{"formula": "aqueous Si(SiH3)3–Cl + F⁻ reaction (Si–Cl scission, cluster model of Si after halogen etching)", "case": "plus 2 explicit H2O, etchant conc. 1 M, proceeding associatively", "xc": "ωB97M-V/SMD//B3LYP-D4", "remark": "this method missed its lab check", "complexation free energy at 25 °C (reactant complex minus separated reactants) [kJ mol⁻¹]": 25.1, "Gibbs energy of the addition intermediate at 25 °C measured from the isolated reactants [kJ mol⁻¹]": -40.0, "G(product complex) − G(separated reactants) at 25 °C [kJ mol⁻¹]": -51.9}
{"formula": "Si–O bond scission by aqueous HF in the presence of H3O⁺ for the SiH(OSiH3)2–OSiH3 cluster model of hydrogen silsesquioxane (HSQ)", "case": "3 additional explicit water molecules, 1 M preassociated etchant, associative pathway", "xc": "PBE0-D3(BJ)/SMD//B3LYP-D4", "remark": "this method missed its lab check", "complexation free energy at 25 °C (reactant complex minus separated reactants) [kJ mol⁻¹]": 35.1, "Gibbs activation energy ΔG‡ of TS1 measured from the separate reactants (3 H transfers with formation of the Si-F bond, 25 °C) [kJ mol⁻¹]": 80.3, "free energy of intermediate 1 (adduct) at 25 °C with respect to the separated reactants [kJ mol⁻¹]": 56.9, "Gibbs free energy change from the separated reactants to the second intermediate, an adduct, at 25 °C [kJ mol⁻¹]": 58.1, "G(product complex) − G(separated reactants) at 25 °C [kJ mol⁻¹]": 25.5}